First-principles data

| crystal | system | functional | work function [eV] |
|---|---|---|---|
| MgZrAl | (101̄0)-cut slab, thickness ≈ 14 Å, indices referred to the ordered cell, In substituted for the outermost Al | DFT-r2SCAN | 4.0 |